Relaxed structures from a DFT study of Nb on Si's site at the C core of the basal 30° Shockley partial in SiC (P63mc)

They can include metastable forms and reference structures, such as a clean host or a free molecule. Learned potentials proposed many of the starting structures, and made any amorphous part.

The defect in the dipole's cell (C448NbSi447, charge -2, net moment 1 μB), relaxed in r2SCAN:
896
Lattice="19.1785 -20.1684 -0.681 18.2296 20.1684 0.7312 0 0 12.3107" pbc="T T T"
Si 11.77 0.271 0.045
C 19.055 -2.835 0.146
Si 20.818 -2.2 0.125
C 15.388 -0.329 0.06
C 17.264 -17.957 0.197
Si 20.831 -17.332 0.205
C 20.898 -5.354 0.237
Si 19.105 -4.729 0.22
C 13.732 -2.855 0.244
C 24.433 -2.801 0.181
Si 15.479 -2.216 0.171
Si 26.208 -2.138 0.195
C 10.149 -0.455 0.158
C 15.549 -15.435 0.287
C 20.882 -15.44 0.257
Si 19.112 -14.809 0.265
C 19.139 -12.913 0.293
C 24.499 -12.922 0.323
Si 15.584 -12.288 0.323
Si 20.926 -12.291 0.296
C 15.592 -10.404 0.32
C 20.932 -10.398 0.304
Si 17.368 -9.771 0.3
Si 22.715 -9.764 0.327
C 12.034 -7.894 0.346
C 17.361 -7.879 0.279
C 22.707 -7.861 0.318
Si 15.579 -7.257 0.29
Si 20.919 -7.245 0.282
C 15.56 -5.374 0.258
Si 13.775 -4.744 0.292
Si 24.473 -4.697 0.276
C 13.805 -12.906 0.362
C 10.258 -10.393 0.422
C 26.287 -10.399 0.392
Si 12.037 -9.772 0.369
Si 10.255 -7.276 0.405
Si 26.285 -7.212 0.395
C 10.254 -5.411 0.407
C 26.281 -5.299 0.359
Si 10.215 -2.254 0.361
Si 28.071 -9.767 0.458
C 28.066 -7.853 0.481
Si 8.483 -4.784 0.503
Si 29.894 -4.699 0.546
C 31.672 -5.35 0.6
C 8.48 -2.931 0.569
C 29.938 -2.801 0.605
C 3.21 -2.847 0.675
Si 4.993 -2.214 0.66
Si 31.751 -2.192 0.693
C 5.027 -0.322 0.785
C 31.876 -0.298 0.84
Si 8.622 0.25 0.755
Si 3.302 0.314 0.798
Si 35.415 0.321 0.844
Si 30.14 0.343 0.912
C 3.414 2.207 0.888
C 8.823 2.148 1.039
C 30.2 2.241 1.026
Si 7.043 2.794 0.963
Si 33.737 2.845 0.964
C 7.081 4.698 1.016
Si 5.301 5.34 0.978
Si 28.479 2.971 1.141
Si 10.7 5.313 1.148
Si 32.016 5.374 1.069
C 10.695 7.229 1.144
Si 7.112 7.861 1.052
C 28.489 4.826 1.161
Si 26.71 5.42 1.238
C 26.708 7.296 1.229
Si 12.474 7.857 1.215
Si 28.488 7.905 1.169
C 12.467 9.76 1.221
Si 24.927 10.401 1.224
C 24.928 12.279 1.219
C 25 2.251 1.313
Si 12.518 2.781 1.348
C 12.5 4.69 1.267
C 23.183 4.752 1.319
Si 16.076 5.347 1.325
Si 21.405 5.372 1.339
C 16.054 7.247 1.285
C 21.385 7.263 1.308
Si 17.827 7.875 1.304
Si 23.154 7.897 1.283
C 17.818 9.765 1.294
C 23.15 9.774 1.265
Si 14.249 10.391 1.265
Si 19.596 10.398 1.293
C 14.253 12.293 1.285
C 19.602 12.291 1.302
Si 12.472 12.923 1.252
Si 17.827 12.915 1.311
Si 23.158 12.909 1.27
C 17.849 14.804 1.344
C 23.17 14.786 1.304
Si 16.08 15.438 1.343
Si 21.409 15.432 1.341
Si 25.074 0.352 1.433
C 14.346 2.191 1.416
C 19.71 2.215 1.422
Si 17.918 2.835 1.419
Si 23.224 2.864 1.368
C 17.868 4.726 1.355
C 16.126 17.333 1.405
Si 17.918 17.964 1.424
C 23.346 -0.298 1.52
Si 19.807 0.319 1.524
C 17.991 19.859 1.505
C 18.062 -0.322 1.558
Si 14.452 0.292 1.583
C 19.922 -17.958 1.73
Si 18.163 -17.329 1.745
C 16.395 -2.847 1.71
C 21.733 -2.824 1.686
Si 18.148 -2.21 1.67
Si 23.502 -2.182 1.684
C 12.694 -0.351 1.667
C 18.211 -15.439 1.798
Si 16.445 -14.806 1.826
Si 21.79 -14.815 1.807
C 21.816 -12.914 1.834
Si 18.251 -12.29 1.836
C 18.26 -10.402 1.838
Si 20.039 -9.769 1.839
C 14.697 -7.885 1.839
C 20.031 -7.872 1.822
Si 18.247 -7.253 1.811
C 18.227 -5.366 1.77
C 23.583 -5.335 1.817
Si 16.439 -4.738 1.778
Si 21.783 -4.719 1.77
C 27.206 -2.721 1.815
Si 12.823 -2.228 1.784
C 16.47 -12.914 1.854
Si 12.924 -12.275 1.911
Si 23.607 -12.295 1.859
C 12.928 -10.401 1.9
C 23.609 -10.395 1.874
Si 14.703 -9.772 1.862
Si 25.394 -9.761 1.92
C 25.388 -7.847 1.924
Si 12.914 -7.265 1.872
Si 23.598 -7.231 1.862
C 12.9 -5.387 1.851
Si 11.118 -4.754 1.932
Si 27.191 -4.655 1.905
C 11.077 -2.859 1.94
Si 9.365 -9.773 1.968
C 9.362 -7.901 1.95
Si 7.588 -7.276 2.019
Si 28.965 -7.224 2.038
C 7.593 -5.41 2.047
C 28.975 -5.317 2.054
Si 5.837 -4.747 2.108
Si 7.649 -2.244 2.135
Si 29.05 -2.16 2.145
Si 32.58 -4.723 2.163
C 5.861 -2.858 2.175
C 32.628 -2.825 2.231
Si 2.342 -2.207 2.225
Si 34.428 -2.201 2.271
C 7.741 -0.354 2.3
C 2.396 -0.313 2.313
Si 0.654 0.319 2.329
Si 5.984 0.289 2.321
Si 27.635 0.55 2.347
C 34.512 -0.306 2.371
Si 32.758 0.329 2.405
Si 4.336 2.821 2.447
C 29.272 -0.294 2.456
C 6.106 2.183 2.469
C 32.841 2.219 2.498
C 4.387 4.718 2.501
Si 9.769 2.728 2.64
Si 31.09 2.861 2.567
C 9.793 4.657 2.65
C 31.123 4.748 2.614
Si 8.001 5.309 2.577
C 8.009 7.227 2.598
C 27.619 2.368 2.704
Si 29.369 5.418 2.692
C 29.376 7.293 2.7
Si 9.794 7.853 2.667
C 9.786 9.762 2.688
Si 25.852 2.917 2.822
C 25.827 4.789 2.796
Si 13.395 5.327 2.802
Si 24.054 5.396 2.842
C 13.378 7.235 2.767
C 18.722 7.255 2.849
C 24.043 7.28 2.819
Si 15.154 7.865 2.813
Si 20.493 7.884 2.845
Si 25.818 7.904 2.775
C 15.145 9.76 2.809
C 20.486 9.769 2.83
C 25.815 9.775 2.755
Si 11.569 10.394 2.751
Si 16.925 10.394 2.831
Si 22.262 10.402 2.809
C 11.569 12.303 2.776
C 16.931 12.291 2.845
C 22.266 12.287 2.812
Si 15.152 12.915 2.834
Si 20.495 12.915 2.841
C 11.604 2.136 2.89
C 22.36 2.229 2.925
Si 15.24 2.82 2.94
Si 20.58 2.847 2.946
C 15.195 4.715 2.866
C 20.53 4.735 2.889
Si 18.746 5.36 2.886
C 15.176 14.808 2.866
C 20.513 14.799 2.874
Si 18.748 15.436 2.893
C 26.055 -0.248 2.988
Si 22.449 0.334 3.039
C 17.046 2.206 2.968
C 18.786 17.328 2.953
C 15.421 -0.335 3.111
C 20.707 -0.312 3.081
Si 17.157 0.309 3.075
C 19.057 -2.836 3.223
Si 15.495 -2.223 3.237
Si 20.817 -2.2 3.203
C 17.263 -17.957 3.275
Si 20.831 -17.334 3.283
C 20.883 -15.441 3.335
Si 19.112 -14.81 3.342
C 15.568 -5.381 3.332
C 20.899 -5.355 3.315
Si 19.106 -4.73 3.297
C 13.754 -2.874 3.306
C 24.449 -2.788 3.258
Si 26.236 -2.118 3.279
Si 11.783 0.242 3.253
C 15.55 -15.435 3.364
C 13.806 -12.906 3.439
C 19.139 -12.914 3.371
C 24.499 -12.923 3.401
Si 15.585 -12.289 3.4
Si 20.926 -12.292 3.374
C 15.593 -10.407 3.395
C 20.932 -10.399 3.382
Si 12.037 -9.776 3.445
Si 17.37 -9.773 3.377
Si 22.714 -9.765 3.405
C 12.034 -7.899 3.422
C 17.364 -7.882 3.355
C 22.706 -7.863 3.396
Si 15.584 -7.262 3.367
Si 20.919 -7.246 3.36
C 26.283 -5.299 3.435
Si 13.785 -4.759 3.365
Si 24.479 -4.691 3.354
C 10.257 -10.395 3.499
C 26.288 -10.402 3.469
Si 28.07 -9.767 3.536
Si 10.251 -7.289 3.475
Si 26.285 -7.212 3.472
C 10.247 -5.428 3.477
C 28.066 -7.852 3.559
Si 8.476 -4.79 3.581
Si 29.893 -4.7 3.629
Si 10.23 -2.32 3.576
C 31.671 -5.35 3.678
C 8.471 -2.923 3.65
C 3.209 -2.846 3.748
C 29.934 -2.803 3.695
Si 4.992 -2.218 3.735
Si 31.746 -2.188 3.778
C 5.048 -0.327 3.83
C 31.856 -0.294 3.936
Si 3.31 0.311 3.858
Si 8.577 0.256 3.885
Si 35.414 0.321 3.922
Si 30.1 0.352 4.007
C 3.416 2.203 3.965
Si 7.033 2.796 4.047
Si 33.736 2.846 4.042
C 10.216 -0.513 4.15
C 8.81 2.14 4.116
C 30.202 2.239 4.11
C 7.08 4.696 4.094
Si 5.3 5.339 4.056
Si 32.017 5.373 4.146
Si 7.113 7.857 4.13
Si 28.473 2.927 4.228
C 28.485 4.801 4.243
Si 10.699 5.294 4.213
C 10.693 7.216 4.214
Si 28.487 7.905 4.247
C 12.506 4.689 4.332
Si 26.711 5.414 4.316
C 26.709 7.292 4.307
Si 12.474 7.852 4.29
C 12.465 9.757 4.298
C 23.149 9.773 4.342
Si 14.248 10.389 4.342
Si 24.926 10.399 4.302
C 24.926 12.275 4.297
Si 12.472 12.923 4.33
Si 23.158 12.91 4.346
C 24.999 2.26 4.387
Si 12.534 2.788 4.416
Si 23.225 2.865 4.443
C 17.869 4.726 4.432
C 23.183 4.752 4.396
Si 16.078 5.348 4.402
Si 21.404 5.372 4.417
C 16.055 7.247 4.362
C 21.384 7.263 4.385
Si 17.828 7.875 4.382
Si 23.153 7.896 4.36
C 17.818 9.765 4.371
Si 19.597 10.398 4.371
C 14.252 12.292 4.363
C 19.602 12.29 4.379
Si 17.827 12.914 4.389
C 17.849 14.803 4.421
C 23.17 14.789 4.377
Si 16.079 15.437 4.42
Si 21.409 15.432 4.417
Si 25.113 0.369 4.495
C 14.365 2.19 4.484
C 19.713 2.215 4.499
Si 17.922 2.835 4.496
C 16.126 17.332 4.482
Si 17.916 17.964 4.501
C 18.065 -0.322 4.635
C 23.365 -0.289 4.582
Si 14.543 0.291 4.635
Si 19.808 0.319 4.602
C 17.986 19.858 4.584
Si 18.152 -2.21 4.747
C 12.854 -0.374 4.706
C 19.924 -17.959 4.808
Si 18.164 -17.33 4.823
C 18.229 -5.367 4.848
Si 21.785 -4.717 4.847
C 16.4 -2.849 4.786
C 21.736 -2.821 4.762
Si 23.506 -2.175 4.757
C 18.212 -15.44 4.876
Si 16.445 -14.807 4.904
Si 21.791 -14.815 4.885
C 16.469 -12.914 4.932
C 21.817 -12.914 4.912
Si 18.252 -12.292 4.914
Si 23.608 -12.298 4.938
C 18.26 -10.404 4.916
Si 14.708 -9.78 4.94
Si 20.039 -9.77 4.917
C 14.709 -7.9 4.916
C 20.032 -7.874 4.9
Si 12.931 -7.291 4.949
Si 18.248 -7.254 4.888
Si 23.598 -7.232 4.938
C 12.933 -5.43 4.926
C 23.584 -5.335 4.892
Si 16.442 -4.74 4.855
C 27.197 -2.731 4.897
Si 12.878 -2.268 4.851
Si 12.924 -12.277 4.988
C 12.93 -10.403 4.978
C 23.61 -10.397 4.952
Si 9.364 -9.777 5.046
Si 25.394 -9.762 4.998
C 9.361 -7.907 5.027
C 25.388 -7.847 5.001
Si 11.155 -4.845 4.998
Si 27.188 -4.658 4.983
C 11.173 -3.019 4.99
Si 7.588 -7.279 5.097
Si 28.964 -7.226 5.116
C 7.589 -5.413 5.123
C 28.973 -5.321 5.132
Si 5.83 -4.755 5.187
Si 32.582 -4.724 5.24
Si 7.609 -2.249 5.209
Si 29.021 -2.149 5.224
C 5.84 -2.873 5.253
C 32.633 -2.828 5.307
Si 2.345 -2.208 5.303
Si 34.43 -2.202 5.348
C 7.614 -0.364 5.325
C 2.408 -0.314 5.383
C 34.519 -0.307 5.447
Si 0.66 0.317 5.403
Si 5.926 0.291 5.402
C 29.16 -0.263 5.517
Si 32.77 0.33 5.475
C 6.097 2.183 5.549
Si 4.334 2.824 5.528
C 32.844 2.22 5.576
Si 31.094 2.863 5.641
C 4.387 4.719 5.58
Si 9.796 2.723 5.713
C 9.801 4.65 5.722
C 31.125 4.75 5.691
Si 8.006 5.302 5.655
C 8.01 7.222 5.675
Si 9.795 7.848 5.742
C 27.59 2.372 5.777
Si 29.371 5.42 5.762
C 13.378 7.233 5.842
C 29.377 7.294 5.775
C 9.787 9.759 5.764
C 25.814 9.773 5.833
Si 11.569 10.392 5.828
C 10.255 -0.53 5.913
C 11.649 2.15 5.948
Si 25.837 2.928 5.897
C 15.197 4.715 5.942
C 25.821 4.796 5.875
Si 13.396 5.327 5.878
Si 24.05 5.399 5.92
C 18.722 7.254 5.927
C 24.041 7.281 5.897
Si 15.154 7.864 5.89
Si 20.493 7.883 5.923
Si 25.816 7.902 5.852
C 15.144 9.76 5.887
C 20.486 9.768 5.908
Si 16.925 10.393 5.908
Si 22.262 10.402 5.886
C 11.569 12.302 5.854
C 16.931 12.29 5.923
C 22.266 12.288 5.888
Si 15.152 12.914 5.911
Si 20.495 12.915 5.918
C 15.177 14.806 5.943
C 25.947 -0.285 6.044
C 17.05 2.207 6.045
C 22.364 2.229 6.003
Si 15.246 2.822 6.016
Si 20.581 2.846 6.024
C 20.53 4.735 5.968
Si 18.746 5.359 5.964
C 20.513 14.799 5.951
Si 18.748 15.436 5.97
C 18.787 17.329 6.029
Si 22.46 0.335 6.109
Si 27.588 0.553 6.141
C 15.443 -0.334 6.196
C 20.713 -0.312 6.159
Si 11.89 0.251 6.168
Si 17.17 0.31 6.16
C 19.057 -2.835 6.303
C 24.432 -2.801 6.337
Si 15.507 -2.223 6.319
Si 20.819 -2.2 6.281
C 17.264 -17.957 6.353
Si 20.834 -17.334 6.362
C 15.549 -15.436 6.443
C 20.884 -15.442 6.413
Si 19.113 -14.811 6.42
C 19.14 -12.914 6.449
C 17.367 -7.884 6.434
Si 15.587 -7.265 6.445
Si 20.919 -7.245 6.437
C 15.574 -5.384 6.411
C 20.899 -5.354 6.393
Si 13.792 -4.767 6.443
Si 19.106 -4.729 6.376
Si 24.473 -4.697 6.432
C 13.771 -2.88 6.389
Si 26.207 -2.138 6.351
C 13.805 -12.907 6.518
C 24.503 -12.928 6.479
Si 15.585 -12.291 6.479
Si 20.927 -12.292 6.452
C 15.594 -10.409 6.476
C 20.932 -10.399 6.46
C 26.288 -10.403 6.546
Si 12.038 -9.78 6.524
Si 17.371 -9.775 6.455
Si 22.715 -9.765 6.483
C 12.037 -7.906 6.501
C 22.707 -7.861 6.474
C 10.25 -5.45 6.549
C 26.281 -5.299 6.515
Si 10.268 -2.34 6.48
C 10.257 -10.396 6.578
Si 28.071 -9.769 6.613
C 28.066 -7.854 6.636
Si 10.252 -7.302 6.556
Si 26.285 -7.212 6.55
Si 8.486 -4.791 6.647
Si 29.894 -4.699 6.701
C 8.498 -2.925 6.69
C 31.672 -5.35 6.755
C 3.207 -2.849 6.827
C 29.938 -2.801 6.761
Si 4.989 -2.22 6.816
Si 31.751 -2.192 6.848
Si 8.662 0.207 6.817
C 5.03 -0.331 6.916
Si 3.307 0.31 6.942
C 31.876 -0.298 6.996
Si 35.414 0.32 7
C 3.418 2.203 7.045
Si 30.14 0.343 7.067
Si 7.06 2.769 7.121
Si 33.737 2.845 7.12
Si 5.309 5.33 7.135
C 8.852 2.103 7.18
C 30.2 2.241 7.182
C 7.094 4.68 7.171
Si 32.016 5.373 7.225
Si 7.115 7.855 7.208
Si 28.479 2.971 7.297
C 28.489 4.825 7.317
Si 10.703 5.299 7.29
C 10.694 7.219 7.288
Si 28.487 7.903 7.325
C 12.509 4.693 7.409
Si 26.709 5.419 7.394
C 16.053 7.246 7.44
C 26.708 7.294 7.385
Si 12.474 7.853 7.366
Si 23.153 7.896 7.438
C 12.466 9.757 7.376
C 17.818 9.764 7.449
C 23.149 9.773 7.42
Si 14.249 10.389 7.42
Si 19.596 10.398 7.448
Si 24.927 10.399 7.381
C 14.253 12.292 7.44
C 24.928 12.277 7.377
Si 12.472 12.922 7.407
Si 23.158 12.907 7.424
C 24.999 2.251 7.469
Si 12.542 2.792 7.491
Si 23.224 2.864 7.524
C 17.868 4.726 7.511
C 23.183 4.751 7.475
Si 16.076 5.347 7.481
Si 21.404 5.371 7.495
C 21.384 7.263 7.464
Si 17.827 7.875 7.46
C 19.602 12.29 7.457
Si 17.827 12.914 7.466
C 17.849 14.803 7.499
C 23.169 14.784 7.456
Si 16.079 15.438 7.498
Si 21.408 15.43 7.496
Si 25.073 0.352 7.59
C 14.367 2.193 7.559
C 19.712 2.215 7.578
Si 17.92 2.835 7.575
C 16.126 17.333 7.56
Si 17.917 17.963 7.58
C 12.802 -0.36 7.734
C 18.065 -0.321 7.72
C 23.345 -0.298 7.678
Si 14.519 0.295 7.698
Si 19.809 0.32 7.684
C 17.99 19.858 7.661
C 21.732 -2.823 7.844
Si 18.151 -2.209 7.829
Si 23.501 -2.182 7.84
C 19.925 -17.96 7.886
Si 18.165 -17.33 7.901
C 18.229 -5.366 7.927
Si 16.442 -4.738 7.935
Si 21.782 -4.719 7.926
C 16.399 -2.846 7.871
Si 12.855 -2.249 7.91
C 18.212 -15.44 7.953
Si 16.446 -14.807 7.981
Si 21.796 -14.819 7.962
C 16.47 -12.915 8.01
C 21.818 -12.917 7.989
Si 18.252 -12.292 7.992
Si 23.609 -12.297 8.014
C 18.26 -10.404 7.995
C 23.61 -10.396 8.028
Si 14.706 -9.777 8.018
Si 20.039 -9.769 7.995
C 14.705 -7.894 7.993
C 20.032 -7.873 7.978
Si 12.925 -7.282 8.027
Si 18.248 -7.253 7.967
Si 23.598 -7.231 8.017
C 12.922 -5.414 8.002
C 23.583 -5.335 7.973
C 11.138 -2.962 8.009
C 27.206 -2.721 7.971
Si 12.924 -12.277 8.067
C 12.929 -10.402 8.058
Si 9.365 -9.775 8.127
Si 25.394 -9.762 8.075
C 9.363 -7.903 8.111
C 25.388 -7.847 8.078
Si 11.144 -4.813 8.052
Si 27.191 -4.655 8.06
Si 7.591 -7.272 8.176
Si 28.965 -7.224 8.193
C 7.598 -5.402 8.2
C 28.975 -5.317 8.209
Si 5.833 -4.755 8.263
Si 32.58 -4.723 8.318
C 5.854 -2.879 8.324
Si 7.638 -2.254 8.257
Si 29.05 -2.16 8.301
C 7.691 -0.415 8.284
C 32.628 -2.825 8.386
Si 2.345 -2.209 8.38
Si 34.428 -2.202 8.427
Si 6.012 0.275 8.449
C 2.405 -0.316 8.464
C 34.513 -0.307 8.527
Si 0.661 0.317 8.482
Si 27.635 0.55 8.502
C 29.272 -0.294 8.612
Si 32.758 0.329 8.561
C 6.127 2.172 8.625
Si 4.354 2.814 8.604
C 32.841 2.219 8.654
Si 31.09 2.86 8.723
C 4.394 4.713 8.657
Si 8.008 5.301 8.735
Si 9.801 2.727 8.796
C 9.807 4.662 8.795
C 31.123 4.748 8.77
Si 29.369 5.418 8.848
C 8.01 7.223 8.753
Si 9.795 7.848 8.819
C 9.787 9.759 8.841
C 27.619 2.368 8.86
C 13.376 7.234 8.921
C 29.376 7.293 8.856
Si 25.817 7.903 8.93
C 25.815 9.774 8.912
Si 11.569 10.392 8.906
C 11.569 12.302 8.931
C 11.653 2.158 9.022
Si 25.851 2.917 8.978
C 15.193 4.715 9.021
C 20.529 4.735 9.046
C 25.827 4.789 8.951
Si 13.393 5.328 8.959
Si 18.744 5.359 9.043
Si 24.054 5.396 8.998
C 18.721 7.254 9.005
C 24.043 7.28 8.974
Si 15.153 7.864 8.968
Si 20.493 7.883 9.001
C 15.144 9.76 8.965
C 20.485 9.768 8.985
Si 16.925 10.393 8.986
Si 22.262 10.401 8.964
C 16.931 12.29 9
C 22.266 12.286 8.966
Si 15.152 12.915 8.989
Si 20.495 12.914 8.996
C 15.176 14.807 9.021
C 20.513 14.798 9.03
Si 18.748 15.435 9.048
C 26.055 -0.248 9.143
C 17.044 2.207 9.124
C 22.359 2.229 9.082
Si 15.239 2.821 9.098
Si 20.578 2.847 9.103
C 18.788 17.328 9.108
C 20.704 -0.312 9.242
Si 11.892 0.261 9.243
Si 17.149 0.31 9.239
Si 22.447 0.334 9.197
C 10.387 -0.616 9.286
C 15.406 -0.329 9.277
C 17.264 -17.957 9.43
Si 20.837 -17.336 9.437
C 19.053 -2.835 9.384
C 24.449 -2.788 9.413
Si 15.487 -2.217 9.397
Si 20.815 -2.2 9.361
Si 26.236 -2.118 9.434
C 15.55 -15.435 9.52
C 20.885 -15.443 9.49
Si 19.114 -14.811 9.497
C 19.14 -12.914 9.526
Si 20.927 -12.292 9.529
C 20.932 -10.399 9.537
Si 17.369 -9.772 9.533
C 17.364 -7.88 9.511
Si 15.583 -7.26 9.523
Si 20.918 -7.245 9.516
C 15.565 -5.376 9.489
C 20.897 -5.354 9.472
Si 13.78 -4.752 9.522
Si 19.104 -4.729 9.455
Si 24.479 -4.691 9.509
C 13.742 -2.862 9.465
C 13.806 -12.906 9.595
C 24.499 -12.921 9.556
Si 15.585 -12.289 9.556
C 15.594 -10.407 9.554
C 26.288 -10.4 9.623
Si 12.037 -9.774 9.602
Si 22.715 -9.765 9.56
C 12.035 -7.896 9.579
C 22.706 -7.862 9.552
Si 10.254 -7.278 9.634
Si 26.285 -7.212 9.627
C 10.255 -5.412 9.629
C 26.283 -5.299 9.591
Si 10.29 -2.359 9.589
C 10.257 -10.393 9.657
Si 28.071 -9.768 9.69
C 28.067 -7.853 9.713
Si 8.482 -4.768 9.735
C 31.671 -5.35 9.833
Si 29.893 -4.7 9.784
C 8.486 -2.887 9.792
C 3.212 -2.848 9.902
C 29.934 -2.803 9.851
Si 5 -2.224 9.885
Si 31.746 -2.188 9.933
C 5.064 -0.332 9.973
Si 3.324 0.308 10.007
C 31.856 -0.294 10.092
Nb 8.855 0.148 10.135
Si 35.418 0.321 10.077
C 3.423 2.201 10.118
Si 30.1 0.352 10.162
Si 7.07 2.787 10.201
Si 33.737 2.845 10.197
Si 5.306 5.339 10.213
C 30.202 2.239 10.266
C 8.88 2.264 10.319
C 7.084 4.7 10.254
Si 32.017 5.373 10.302
Si 7.113 7.859 10.284
Si 28.473 2.927 10.383
C 28.485 4.801 10.399
Si 10.699 5.301 10.374
C 10.693 7.222 10.369
Si 12.473 7.853 10.446
Si 28.487 7.907 10.403
C 24.999 2.261 10.543
C 12.504 4.695 10.491
Si 26.712 5.415 10.472
C 16.052 7.246 10.519
C 21.384 7.264 10.541
C 26.709 7.293 10.462
Si 17.826 7.874 10.538
Si 23.154 7.897 10.515
C 12.466 9.757 10.454
C 17.818 9.764 10.527
C 23.15 9.774 10.498
Si 14.248 10.39 10.498
Si 19.596 10.398 10.526
Si 24.927 10.401 10.458
C 14.253 12.292 10.518
C 19.602 12.29 10.535
C 24.929 12.279 10.453
Si 12.472 12.923 10.485
Si 17.827 12.914 10.544
Si 23.158 12.907 10.501
C 23.17 14.781 10.532
C 14.358 2.196 10.642
Si 12.53 2.793 10.575
Si 23.225 2.865 10.599
C 17.866 4.725 10.589
C 23.183 4.753 10.552
Si 16.073 5.346 10.56
Si 21.404 5.372 10.572
C 17.85 14.803 10.577
Si 16.08 15.438 10.576
Si 21.41 15.431 10.572
C 16.127 17.332 10.638
C 23.365 -0.29 10.738
Si 25.113 0.369 10.65
C 19.708 2.215 10.657
Si 17.915 2.834 10.655
Si 17.919 17.963 10.657
C 17.992 19.858 10.739
C 18.048 -0.321 10.8
Si 14.489 0.297 10.803
Si 19.798 0.319 10.762
C 16.385 -2.842 10.949
C 21.736 -2.821 10.918
Si 18.141 -2.209 10.907
Si 23.506 -2.175 10.912
C 12.772 -0.341 10.865
C 19.926 -17.96 10.962
Si 18.165 -17.331 10.978
C 18.212 -15.44 11.031
Si 21.791 -14.814 11.039
Si 18.245 -7.252 11.045
C 18.223 -5.364 11.005
C 23.584 -5.335 11.047
Si 16.434 -4.735 11.013
Si 21.784 -4.717 11.002
Si 12.839 -2.228 11.005
Si 16.445 -14.807 11.059
C 16.47 -12.914 11.088
C 21.816 -12.914 11.067
Si 12.924 -12.274 11.144
Si 18.252 -12.291 11.069
Si 23.607 -12.295 11.092
C 12.929 -10.399 11.134
C 18.259 -10.402 11.072
C 23.61 -10.395 11.107
Si 14.705 -9.774 11.095
Si 20.039 -9.769 11.072
C 14.702 -7.89 11.071
C 20.03 -7.872 11.056
Si 12.923 -7.273 11.105
Si 23.598 -7.231 11.093
C 12.918 -5.405 11.083
Si 27.188 -4.659 11.138
C 11.132 -2.944 11.148
C 27.197 -2.731 11.052
Si 9.366 -9.768 11.203
Si 25.395 -9.76 11.152
C 9.366 -7.892 11.187
C 25.388 -7.846 11.156
Si 11.142 -4.791 11.158
Si 7.59 -7.27 11.251
Si 28.965 -7.226 11.271
C 7.594 -5.402 11.277
C 28.973 -5.321 11.287
Si 5.827 -4.758 11.341
Si 32.582 -4.724 11.395
C 5.833 -2.885 11.406
Si 7.6 -2.259 11.404
Si 29.021 -2.149 11.38
C 32.633 -2.828 11.462
Si 2.35 -2.208 11.458
Si 34.431 -2.201 11.503
C 2.419 -0.314 11.54
C 34.52 -0.307 11.601
Si 0.666 0.317 11.558
Si 5.915 0.289 11.559
Si 32.77 0.33 11.63
C 7.534 -0.445 11.67
C 29.16 -0.263 11.672
C 6.102 2.186 11.7
C 32.845 2.22 11.731
Si 4.339 2.826 11.679
C 4.385 4.721 11.734
Si 31.095 2.863 11.797
C 31.125 4.75 11.846
Si 8.005 5.316 11.813
C 8.008 7.232 11.832
C 27.59 2.372 11.933
Si 9.8 2.779 11.895
C 9.805 4.696 11.903
Si 29.371 5.42 11.917
C 29.377 7.295 11.93
Si 9.795 7.851 11.9
C 9.788 9.761 11.92
C 25.822 4.796 12.03
Si 13.389 5.325 12.04
C 13.375 7.233 12.002
Si 15.152 7.864 12.047
Si 25.818 7.905 12.007
C 15.144 9.76 12.042
C 25.817 9.777 11.988
Si 11.57 10.393 11.984
Si 22.262 10.402 12.042
C 11.569 12.303 12.009
C 22.266 12.287 12.045
C 11.629 2.175 12.113
Si 25.837 2.928 12.053
C 15.19 4.714 12.102
C 20.53 4.735 12.123
Si 18.745 5.359 12.12
Si 24.051 5.4 12.075
C 18.722 7.254 12.082
C 24.042 7.283 12.052
Si 20.493 7.884 12.078
C 20.486 9.768 12.063
Si 16.925 10.393 12.064
C 16.931 12.29 12.078
Si 15.153 12.915 12.067
Si 20.496 12.915 12.074
C 15.177 14.807 12.099
C 20.515 14.8 12.107
Si 18.749 15.436 12.126
C 25.948 -0.285 12.199
C 17.038 2.206 12.205
C 22.363 2.229 12.158
Si 15.231 2.819 12.179
Si 20.579 2.846 12.18
C 18.791 17.33 12.185
C 20.712 -0.312 12.313
Si 17.136 0.31 12.324
Si 22.459 0.335 12.264
Si 27.589 0.554 12.296
